Calculated properties

Crystal & Space group & Case & Functional & Remark & Result & experiment \\
\hline
C8H32N4O16P4 & I-4 & at a pressure of 2 GPa & r2SCAN+D3(BJ) & - & V/N 7.9 A^3/atom & - \\
Zr8Cu2FeNi & P422 & +5.4% shear, axes [001] and [110] & hybrid DFT (HSE06) & - & density of states within about 0.4 eV of the Fermi energy 0.837 states/eV per atom; ΔE vs. the undeformed cell 3.628 meV per atom; shearing stress 1.189 GPa & - \\
Mg4La4N4SO3 & Cm & +4.5% (001) biaxial strain & DFT (r2SCAN) & - & V/N 17.8 A^3/atom & - \\
TiV2Cr & Fm-3m & - & HISS & - & theoretical band gap E_g 0.00 eV & - \\
pyrochlore Lu2V2O7 & Fd-3m & at 2 GPa & DFT (r2SCAN) & - & V/N 11.0 A^3/atom & - \\
CuHg2ScSe4 & Cm & - & PET-OMAD-S (machine-learned potential) & without LO-TO splitting & ω_max(Γ) 282 cm^-1 & - \\
Ba2Ni2Sn & C2/c & - & DFT (r2SCAN) & - & density of states within about 0.2 eV of the Fermi energy 0.773 states/eV per atom & - \\
NaAlSiO4 & I-4 & I-4 order with 33% unlike pairs & DFT-LDA & doubtful: it includes the strain energy of another functional's geometry & enthalpy of formation -2.94 eV per atom & NaAlSiO4 (nepheline, P63): formation enthalpy = -2090.4 kJ/mol, or -3.0951 eV/atom (298 K) \\